Relaxed structures from a DFT study of SiC (P63mc); 6H polytype, in shear on (0001) along [1-100]

They can include metastable forms, forms that only their symmetry keeps from distorting, and reference structures, such as a clean host or a free molecule. Many lattices were held, and may come from another functional.

The crystal (SiC), relaxed in r2SCAN with its shear strain held at 27.12% and its other strains free:
{"group": "Cm", "cell": {"a": 5.189, "b": 3.107, "c": 15.242, "beta": 94.11}, "sites": [["C", "2a", 0.0184, 0.5, 0.2093], ["C", "2a", 0.2408, 0.5, 0.0419], ["C", "2a", 0.2968, 0, 0.3775], ["C", "2a", 0.3193, 0.5, 0.5445], ["C", "2a", 0.3922, 0, 0.7105], ["C", "2a", 0.4464, 0.5, 0.8747], ["Si", "2a", 0.0117, 0, 0.6645], ["Si", "2a", 0.0573, 0, 0.9982], ["Si", "2a", 0.0741, 0.5, 0.8304], ["Si", "2a", 0.1153, 0.5, 0.3333], ["Si", "2a", 0.3348, 0.5, 0.1658], ["Si", "2a", 0.4429, 0, 0.4994]]}

The crystal (SiC), relaxed in r2SCAN with its shear strain held at 27.56% and its other strains free:
{"group": "Cm", "cell": {"a": 5.187, "b": 3.106, "c": 15.234, "beta": 93.86}, "sites": [["C", "2a", 0.0171, 0.5, 0.2093], ["C", "2a", 0.2421, 0.5, 0.0419], ["C", "2a", 0.2933, 0, 0.3775], ["C", "2a", 0.3126, 0.5, 0.5447], ["C", "2a", 0.3966, 0, 0.7107], ["C", "2a", 0.4506, 0.5, 0.8747], ["Si", "2a", 0.0156, 0, 0.6644], ["Si", "2a", 0.0593, 0, 0.9981], ["Si", "2a", 0.0793, 0.5, 0.8303], ["Si", "2a", 0.1125, 0.5, 0.3332], ["Si", "2a", 0.3342, 0.5, 0.1657], ["Si", "2a", 0.4369, 0, 0.4995]]}

The crystal (SiC), relaxed in r2SCAN with its shear strain held at 26.69% and its other strains free:
{"group": "Cm", "cell": {"a": 5.191, "b": 3.107, "c": 15.246, "beta": 94.37}, "sites": [["C", "2a", 0.019, 0.5, 0.2094], ["C", "2a", 0.2397, 0.5, 0.042], ["C", "2a", 0.2978, 0, 0.3774], ["C", "2a", 0.3179, 0.5, 0.5444], ["C", "2a", 0.3952, 0, 0.7103], ["C", "2a", 0.4448, 0.5, 0.8747], ["Si", "2a", 0.0142, 0, 0.6644], ["Si", "2a", 0.0555, 0, 0.9982], ["Si", "2a", 0.073, 0.5, 0.8305], ["Si", "2a", 0.1159, 0.5, 0.3333], ["Si", "2a", 0.335, 0.5, 0.166], ["Si", "2a", 0.4419, 0, 0.4995]]}

The crystal (SiC), relaxed in r2SCAN with its shear strain held at 26.25% and its other strains free:
{"group": "Cm", "cell": {"a": 5.194, "b": 3.108, "c": 15.252, "beta": 94.62}, "sites": [["C", "2a", 0.02, 0.5, 0.2094], ["C", "2a", 0.2385, 0.5, 0.042], ["C", "2a", 0.3009, 0, 0.3773], ["C", "2a", 0.3222, 0.5, 0.5443], ["C", "2a", 0.3922, 0, 0.7102], ["C", "2a", 0.4417, 0.5, 0.8747], ["Si", "2a", 0.0116, 0, 0.6645], ["Si", "2a", 0.0538, 0, 0.9983], ["Si", "2a", 0.0693, 0.5, 0.8306], ["Si", "2a", 0.1184, 0.5, 0.3333], ["Si", "2a", 0.3354, 0.5, 0.166], ["Si", "2a", 0.446, 0, 0.4995]]}

The crystal (SiC), relaxed in PBEsol with its shear strain held at 25.81% and its other strains free:
{"group": "Cm", "cell": {"a": 5.19, "b": 3.107, "c": 15.229, "beta": 94.85}, "sites": [["C", "2a", 0.0195, 0.5, 0.2095], ["C", "2a", 0.2413, 0.5, 0.042], ["C", "2a", 0.2967, 0, 0.3775], ["C", "2a", 0.3129, 0.5, 0.5449], ["C", "2a", 0.3906, 0, 0.7107], ["C", "2a", 0.4467, 0.5, 0.8746], ["Si", "2a", 0.014, 0, 0.6642], ["Si", "2a", 0.0582, 0, 0.9978], ["Si", "2a", 0.0769, 0.5, 0.8297], ["Si", "2a", 0.116, 0.5, 0.3335], ["Si", "2a", 0.3366, 0.5, 0.1659], ["Si", "2a", 0.4406, 0, 0.4997]]}

The crystal (SiC), relaxed in PBEsol with its shear strain held at 25.38% and its other strains free:
{"group": "Cm", "cell": {"a": 5.193, "b": 3.107, "c": 15.237, "beta": 95.11}, "sites": [["C", "2a", 0.0185, 0.5, 0.2094], ["C", "2a", 0.2394, 0.5, 0.042], ["C", "2a", 0.2972, 0, 0.3774], ["C", "2a", 0.311, 0.5, 0.5451], ["C", "2a", 0.3974, 0, 0.7103], ["C", "2a", 0.445, 0.5, 0.8746], ["Si", "2a", 0.0203, 0, 0.664], ["Si", "2a", 0.0558, 0, 0.998], ["Si", "2a", 0.076, 0.5, 0.83], ["Si", "2a", 0.1158, 0.5, 0.3335], ["Si", "2a", 0.335, 0.5, 0.1659], ["Si", "2a", 0.4386, 0, 0.4998]]}

The crystal (SiC), relaxed in RPBE with its shear strain held at 26.69% and its other strains free:
{"group": "Cm", "cell": {"a": 5.239, "b": 3.135, "c": 15.38, "beta": 94.36}, "sites": [["C", "2a", 0.0185, 0.5, 0.2094], ["C", "2a", 0.2413, 0.5, 0.042], ["C", "2a", 0.2949, 0, 0.3773], ["C", "2a", 0.3136, 0.5, 0.5446], ["C", "2a", 0.3945, 0, 0.7106], ["C", "2a", 0.4481, 0.5, 0.8748], ["Si", "2a", 0.0153, 0, 0.6642], ["Si", "2a", 0.0579, 0, 0.9981], ["Si", "2a", 0.0774, 0.5, 0.83], ["Si", "2a", 0.114, 0.5, 0.3335], ["Si", "2a", 0.3353, 0.5, 0.166], ["Si", "2a", 0.4391, 0, 0.4996]]}

The crystal (SiC), relaxed in RPBE with its shear strain held at 26.25% and its other strains free:
{"group": "Cm", "cell": {"a": 5.242, "b": 3.136, "c": 15.388, "beta": 94.62}, "sites": [["C", "2a", 0.0189, 0.5, 0.2094], ["C", "2a", 0.2399, 0.5, 0.042], ["C", "2a", 0.2971, 0, 0.3773], ["C", "2a", 0.315, 0.5, 0.5446], ["C", "2a", 0.3958, 0, 0.7104], ["C", "2a", 0.4455, 0.5, 0.8747], ["Si", "2a", 0.0161, 0, 0.6642], ["Si", "2a", 0.0559, 0, 0.9982], ["Si", "2a", 0.0747, 0.5, 0.8302], ["Si", "2a", 0.1155, 0.5, 0.3335], ["Si", "2a", 0.3351, 0.5, 0.166], ["Si", "2a", 0.4405, 0, 0.4996]]}
